DFT results

When the (110) facet of orthorhombic BaCaHgBi₂ (space group Cmc2₁) (thickness t = 9.4 Å) is calculated with HISS+SOC (remark: doubtful: it includes the strain energy of another functional's geometry), the surface energy γ is 0.62 J m⁻².
When Ca2FeMoO6 (space group P21/c) is calculated with PBEsol, the computed E_gap is 0.00 eV.
When the point defect v_{La} (q = 0) (16-fold site) in cubic La₅Ru₃Al₂ (space group I2₁3) (40-atom supercell, referenced to the pure elements) is calculated with PET-OMAD-S (machine-learned potential), the formation energy E_f is 2.87 eV.
When Pb2Ta15O32 (space group R-3) is calculated with r2SCAN, the computed E_gap is 0.00 eV.
We ran HSE06 on the point defect Hg_{Zn} in monoclinic CsAuZnTe₂ (space group C2/m) (site fraction 1/6) (remark: doubtful: it includes the strain energy of another functional's geometry) and found that its ΔE_sub is 0.70 eV.
We ran PBEsol on MnBiO4 (space group Cmmm) and found that its computed E_gap is 0.00 eV.
We ran PBEsol on the (10-10) facet of rhombohedral BaRh₂In (space group R-3m) (thickness t = 5.3 Å) and found that its surface energy γ is 0.82 J m⁻².
When the (11-20) surface of MgHfAs2 (space group R-3m) (9.5 Å film) is calculated with r2SCAN, the mean nearest-neighbor separation is 2.653 Å, the film thickness measured between the outermost atomic centers is 8.059 Å and the minimum atomic pair distance r_min is 2.568 Å.
When tetragonal Ca₄Co₄B₃C (space group I4mm) is calculated with OFR2 (remark: doubtful: it includes the strain energy of another functional's geometry), the E_f is -0.33 eV/atom.
We ran PBEsol on beta-cristobalite silicon(IV) oxide (space group I-42d) and found that its VRH shear modulus G is 28.29 GPa, its isotropic Young's modulus in the Voigt–Reuss–Hill (VRH) scheme is 59.03 GPa, its elastic constant C11 is 81.86 GPa, its elastic constant C12 is -41.90 GPa, its elastic constant C13 is 12.91 GPa and its elastic constant C33 is 82.18 GPa. When SiO2 (amorphous, fused quartz) is measured, the shear modulus is 31.2 GPa (298 K). When SiO2 (quartz, P3121) is measured, the Young's modulus is 75.8 GPa (single crystal, whisker, 2-10 micron).
We ran PET-OMat-S+D3(BJ) (machine-learned potential) on monoclinic Mg₂Ge₂SbAs₃ (space group C2) and found that its transverse sound velocity v_t of the polycrystalline aggregate is 2.288 km/s and its Debye temperature Θ_D from the average sound velocity is 257.1 K.
We ran r2SCAN on the point defect Ti_{Na} (q = 0) in trigonal Na₂TiF₆ (disodium hexafluorotitanate) (space group P-31m) (27-atom supercell, referenced to the pure elements) (remark: doubtful: the run may have ended in a false, metastable or unconverged electronic or spin state) and found that its formation energy E_f is 0.65 eV.
We ran HSE06 on the (11-20) facet of hexagonal CaY₃ (space group P-6m2) (thickness t = 3.6 Å) and found that its computed E_gap is 0.00 eV.
When Cs2Cu2SSe (space group Amm2) is calculated with HSE12s, the electron effective mass is 0.45 m0.
We ran SevenNet-l3i5+D3(BJ) (machine-learned potential) on Sr2CaO3 (space group P-3m1) (remark: without LO-TO splitting) and found that its highest phonon wavenumber at q = 0 (without LO–TO splitting) is 443 cm^-1.
We ran PBEsol on a neutral Pd-on-Fe antisite (next to 10 Ni and 2 Pt) in Fe3PtPdNi7 (space group Pmm2) (48-atom cell, from the pure elements) and found that its formation energy E_f is 0.39 eV.
When S substituting for Se (site 1 of 4) in VSe2 (space group P-6m2) (1 in 24) is calculated with HISS, the net μ_spin per cell is 12 μ_B and the largest atomic spin magnetic moment is 1.359 μ_B.
We ran PBEsol on the (001) facet of orthorhombic Ti₅Co₆Cu (space group Immm) (thickness t = 12.1 Å) and found that its work function is 4.52 eV.
When tetragonal CsClF (space group I4/mmm) is calculated with HISS, the electron effective mass is 2.07 m0.
We ran r2SCAN on the (010) facet of monoclinic Ag₂CdSiS₃Se (space group Cm) (thickness t = 11.7 Å) and found that its ionization energy is 6.12 eV.
When the point defect Al_{As} (q = 0) (site 3 of 5) in monoclinic In₄Al₄As₅Sb₃ (space group Cm) (32-atom supercell, referenced to the pure elements) is calculated with r2SCAN (remark: doubtful), the formation energy E_f is 2.08 eV.
When the (100) facet of tetragonal CaMnFeSi₂ (space group I-4m2) (thickness t = 5.8 Å) is calculated with r2SCAN, the density of states within about 0.2 eV of the Fermi energy is 0.464 states/eV per atom, the spin polarisation in the vicinity of the Fermi level is -0.47 % and the largest atomic spin magnetic moment is 3.446 μ_B.
We ran vdW-DF-cx on the point defect W_{Cr} in cubic VCr₄Al (space group F-43m) (site fraction 1/16) and found that its density of states within about 0.4 eV of the Fermi energy is 0.639 states/eV per atom.
We ran PBEsol on tetragonal In₄AlPAs₄ (space group I-4m2) and found that its Debye temperature Θ_D from the average sound velocity is 268.8 K.
When AgHg2AlS4 (space group Ama2) is calculated with PET-OMat-S (machine-learned potential), the E_f is -0.39 eV/atom.
We ran PBEsol on the point defect Hᵢ (q = 0) in cubic La₄Ge₃ (space group I-43d) (La-rich case, periodic cell with 28 atoms) and found that its formation energy E_f is -0.30 eV.
When the point defect Ag_{Au} in tetragonal Sr₂CoAuN (space group P4/mmm) (site fraction 1/6) is calculated with PBEsol, the density of states within about 0.4 eV of the Fermi energy is 0.439 states/eV per atom.
When the (110) facet of tetragonal WIr₂Ga (space group P4/mmm) (thickness t = 10.0 Å) is calculated with HSEsol+SOC, the computed E_gap is 0.00 eV.
We ran HSE06 on the point defect v_{Ge} (q = 0) (site 2 of 3) in tetragonal Y₂CuNi₃Ge₄ (space group P-4m2) (30-atom supercell, referenced to the pure elements) (remark: doubtful: it includes the strain energy of another functional's geometry) and found that its formation energy E_f is 1.87 eV.
We ran AM05 on the (110) facet of Heusler MnPd₂In (thickness t = 8.9 Å) and found that its density of states within about 0.2 eV of the Fermi energy is 0.536 states/eV per atom and its largest atomic spin magnetic moment is 4.214 μ_B.
We ran r2SCAN on the point defect Ir_{Al} in delafossite copper aluminum dioxide (space group R-3m) (site fraction 1/7) and found that its ΔE_sub is 7.00 eV.
We ran HSE06 on Lu substituting for Sc (next to 4 Cu, 7 Ga and 4 Sc) in Sc3Cu2Ga3 (space group Cmcm) (1 in 18) and found that its density of states within about 0.4 eV of the Fermi energy is 0.422 states/eV per atom.